Computed values

scandium gallium aluminum sulfide (ScGaAl<sub>2</sub>S<sub>6</sub>) (No. 15) by DFT (r2SCAN) => highest phonon frequency 523 cm-1, highest longitudinal phonon frequency at gamma 523 cm-1, mean phonon frequency 246 cm-1, Debye temperature of the mean phonon frequency 472 K, widest phonon gap 31 cm-1, zero point energy 45.7 meV/atom
cadmium zinc telluride (CdZn<sub>3</sub>Te<sub>4</sub>) (No. 215) by r2SCAN+rVV10 => highest phonon frequency 198 cm-1, highest longitudinal phonon frequency at gamma 198 cm-1, mean phonon frequency 121 cm-1, Debye temperature of the mean phonon frequency 232 K, widest phonon gap 0 cm-1, zero point energy 22.5 meV/atom
RbCuC2 (P42/mmc) by DFT (r2SCAN) => highest phonon frequency 1992 cm-1, mean phonon frequency 369 cm-1, Debye temperature of the mean phonon frequency 708 K, widest phonon gap 1297 cm-1, zero point energy 68.7 meV/atom, isochoric specific heat at 298 K 0.461 J/(g K)
strontium zinc phosphide (Sr<sub>3</sub>Zn<sub>2</sub>P<sub>4</sub>) (No. 12) by DFT (r2SCAN) (remark: may be too low, without LO-TO splitting) => highest phonon frequency 421 cm-1
Ba<sub>3</sub>FGaO<sub>4</sub> (No. 140) by DFT (r2SCAN) => highest phonon frequency 651 cm-1, highest longitudinal phonon frequency at gamma 645 cm-1, mean phonon frequency 235 cm-1, Debye temperature of the mean phonon frequency 451 K, widest phonon gap 145 cm-1, zero point energy 43.8 meV/atom
barium zirconium iridium oxide (Ba<sub>3</sub>ZrIr<sub>2</sub>O<sub>9</sub>) (No. 194) by DFT (r2SCAN) (remark: may be too low, without LO-TO splitting) => highest phonon frequency 787 cm-1
Na5ErMo4O16 (I41/a) by DFT (r2SCAN) => highest phonon frequency 952 cm-1, highest longitudinal phonon frequency at gamma 950 cm-1, mean phonon frequency 356 cm-1, Debye temperature of the mean phonon frequency 682 K, widest phonon gap 325 cm-1, zero point energy 66.2 meV/atom
barium magnesium silicide (BaMg<sub>2</sub>Si<sub>2</sub>) (No. 139) by DFT (r2SCAN) => highest phonon frequency 360 cm-1, mean phonon frequency 197 cm-1, Debye temperature of the mean phonon frequency 378 K, widest phonon gap 31 cm-1, zero point energy 36.7 meV/atom, isochoric specific heat at 298 K 0.473 J/(g K)